Crystal, Symmetry, Functional, Incompressibility [GPa], experiment
ordered Ga0.5Al1.5O3, R-3, r²SCAN, 251, -
LiIO3, P63, r²SCAN, 36, "bulk modulus = 33.53 GPa (hexagonal, 293 K, adiabatic, Hill average from single-crystal elastic constants, ultrasonic pulse)"
Ba2Ir3O10, C2/m, r²SCAN, 131, -
RhAuIn2, P4/mmm, r²SCAN, 127, -